Computed values

* Y4As3Se [I4/mmm]: r²SCAN signed spin polarisation of the current (majority +, minority −) 0.00 %, lowest Drude plasma frequency in any crystal direction 3.67 eV, largest plasma energy ħω_p along any direction 3.88 eV, ρλ figure of merit 27.6 10⁻¹⁶ Ω m², resistivity × electron MFP, best axis 26.4 10⁻¹⁶ Ω m², worst-axis ρλ product 30.4 10⁻¹⁶ Ω m²
* zirconium(II) chloride (ZrCl2) [P63/mmc]: HSE06+D3 formation enthalpy -1.9 eV atom⁻¹ [experiment: ZrCl2 (phase not stated): formation enthalpy -502 kJ/mol, or -1.734 eV/atom (298.15 K)]
* zinc blende magnesium sulphide: DD-r2SCANH calculated bandgap energy 5.7 eV
* N2ScZr [R-3m]: linear response in r2SCAN electron-phonon coupling strength 0.51
* Hf3Mn [Cmcm]: r²SCAN calculated bandgap energy 0.0 eV
* lutetium disilicate (Lu2Si2O7) [P41212]: r²SCAN total magnetic moment per atom 0.0 μB/atom
* Br6H8Mg2O8Zn3 [P-1]: r2SCAN+rVV10 average volume per atom 14 Å3/atom
* InKSiTe4 [I222], temperature: 900, bands: hse06, carriers: electrons, doping: 19: AMSET without the carriers' screening of phonons (r2SCAN's bands fitted to HSE06's, with spin-orbit coupling) AMSET-predicted Seebeck coefficient α at 900 K for 10¹⁹ cm⁻³ electron doping -324 μV/K, maximum n-type power factor at 900 K (AMSET) 4.2 μW/(cm K²), AMSET-calculated best-axis power factor (PF) at 900 K, maximized over electron concentration 4.7 μW/(cm K²), best-to-worst-axis S²σ ratio at 900 K from AMSET, at the electron concentration that maximizes the best-axis S²σ 1.2, peak n-type ZT at 900 K with an assumed lattice thermal conductivity 0.31
* HgBe5I12 [P1]: r²SCAN average volume per atom 40 Å3/atom
* BaO3 [Aea2]: r²SCAN maximum thickness-extensional electromechanical coupling k_t² 7.0 %, d_33,max 12.5 pC/N, maximum longitudinal piezoelectric stress coefficient 0.60 C/m², largest thin-film transverse piezoelectric coefficient e31,f 0.72 C/m², g_33,max 167.2 mV m/N, maximum piezoelectric energy-harvesting FOM (e31,f)²/(ε_0ε_r) 7.6 GPa
* zinc tantalate (ZnTa2O6) [R3]: HSEsol calculated bandgap energy 4.9 eV [experiment: ZnTa2O6 (Pbcn): band gap 4.36 eV]
* Hf3O8Sn [P-43m]: GGA-PBEsol average volume per atom 11 Å3/atom